Computed values

cubic intermetallic PtAl2 in Fm-3m, #225, freestanding (100) thin film (t = 0.79 nm), 5 atomic layers, symmetric Al termination
functional: r²SCAN
relaxed interlayer spacing (layers 1 and 2 from the top): 1.316 Å
relaxed interlayer spacing (layers 2 and 3 from the top): 1.540 Å
relaxed interlayer spacing (layers 3 and 4 from the top): 1.540 Å

cubic intermetallic PtAl in P2_13, #198, freestanding (100) thin film (t = 1.22 nm), 10 atomic planes, top and bottom both Al/Pt-terminated, each 0.92 Å from the next Al/Pt layer inward as cut, ordered overlayer of 4.2 Cl adatoms per nm² on the upper surface
functional: r²SCAN
relaxed interlayer spacing (layers 1 and 2 from the top): 0.881 Å
relaxed interlayer spacing (layers 2 and 3 from the top): 1.524 Å
relaxed interlayer spacing (layers 3 and 4 from the top): 0.917 Å

hexagonal Ti in P6_3/mmc, #194, freestanding (0001) thin film (t = 2.32 nm), number of atomic layers N = 10
functional: r²SCAN
remark: magnetic here, unlike the bulk, perhaps spuriously
relaxed interlayer spacing (layers 1 and 2 from the top): 2.199 Å
relaxed interlayer spacing (layers 2 and 3 from the top): 2.405 Å
relaxed interlayer spacing (layers 3 and 4 from the top): 2.289 Å

trigonal Ta2N (tantalum nitride) in P-3m1, #164, freestanding (01-11) thin film (t = 1.17 nm), 15-atomic-layer slab, Ta-terminated on both sides, unrelaxed spacing of 0.18 Å to the subsurface N layer
functional: r²SCAN
relaxed interlayer spacing (layers 1 and 2 from the top, negative as they have swapped): -0.129 Å
relaxed interlayer spacing (layers 2 and 3 from the top): 0.350 Å
relaxed interlayer spacing (layers 3 and 4 from the top): 1.998 Å

TiSi in Pnma, free-standing 2.93 nm thick (100) film, 36 atomic layers, both faces Ti-terminated and cut 0.86 Å above the next Si layer
functional: r²SCAN
relaxed interlayer spacing (layers 1 and 2 from the top): 0.324 Å
relaxed interlayer spacing (layers 2 and 3 from the top): 0.770 Å
relaxed interlayer spacing (layers 3 and 4 from the top): 0.845 Å

cubic OsSi (osmium silicide) in Pm-3m, #221, freestanding (100) thin film (t = 1.03 nm), 7 atomic layers, symmetric Si termination
functional: r²SCAN
remark: magnetic here, unlike the bulk, perhaps spuriously
relaxed interlayer spacing (layers 1 and 2 from the top): 1.468 Å
relaxed interlayer spacing (layers 2 and 3 from the top): 1.458 Å
relaxed interlayer spacing (layers 3 and 4 from the top): 1.487 Å

cubic intermetallic Nb3Al in Pm-3n, #223, freestanding (100) thin film (t = 1.24 nm), slab of 9 atomic layers ending in aluminum/niobium planes on both sides
functional: r²SCAN
remark: magnetic here, unlike the bulk, perhaps spuriously
relaxed interlayer spacing (layers 1 and 2 from the top): 1.053 Å
relaxed interlayer spacing (layers 2 and 3 from the top): 1.417 Å
relaxed interlayer spacing (layers 3 and 4 from the top): 1.329 Å